Simulation summary

[GGA-PBEsol] beta-AlGaO3 (100) surface, 11.8 Å film: surface energy σ = 0.6 J/m²
[GGA-PBEsol] AlGa2Li3O6 [C2/m, #12]: electron band mass = 0.45 m0
[GGA-PBE] HfVZn6 [P4/mmm]: a-axis length = 3.939 Å, c-axis lattice parameter = 7.820 Å, ρ = 8.510 g/cm³, average nearest-neighbor distance = 2.719 Å, mean Hf–neighbor distance (12 nearest neighbors) = 2.832 Å
[GGA-PBE] rock salt NZr, W_Zr defect, 1 in 16 (remark: doubtful): DOS within ~0.4 eV of EF = 0.322 states/eV per atom
[PET-OMat-S (machine-learned potential)] AlIn2N5Sc2 [R3m, #160]: E_form = -0.9 eV/atom
[PET-OMAD-S (machine-learned potential)] GaInN4Sc2 [P3m1, #156], Si_Ga defect, 1 in 4: ΔE_sub = -1.1 eV
[GGA-PBEsol] CrFeAs [P4/nmm], (100) surface, 5.4 Å film (remark: doubtful): surface energy σ = 2.1 J/m²
[GGA-PBE] Ge2BiSbTe5 [Cm], (010) surface, 12.1 Å film: valence band maximum below the vacuum level = 4.6 eV
[GGA-PBEsol] Al2Ni (11-20) surface [P-3m1, #164], 5.6 Å film: surface energy σ = 1.6 J/m²
[GGA-PBEsol] Pd [Fm-3m, #225]: DOS within ~0.2 eV of EF = 2.116 states/eV per atom, average vF = 2.981 10⁵ m/s
[DFT-LDA] Al3As2InSb2 [Pm, #6]: average volume per atom = 26 Å3/atom
[r2SCAN+D3(BJ)] Cs2LiGaF6 [P-3m1]: calculated widest gap in the density of states around EF = 7.389 eV, calculated E_LUMO − E_HOMO = 7.389 eV
[rev-vdW-DF2] 3R-MoTe2 [R3m, #160], nanosheet, 3 layers (remark: doubtful): valence band maximum below the vacuum level = 4.9 eV; vs lab value: MoTe2 (P63/mmc): ionisation energy = 4.9 eV ((0001) face, photoemission)
[WC] AgLi2Sn2 [I4_1/amd, #141]: DOS within ~0.2 eV of EF = 0.244 states/eV per atom
[DFT-LDA] SnSiO4 [Pmn21], (100) surface, 7.4 Å film (remark: doubtful: it includes the strain energy of another functional's geometry): surface energy σ = 2.1 J/m²
[PBE+D3(BJ)] HfZrCl8 [P2]: average high-frequency dielectric constant = 3.308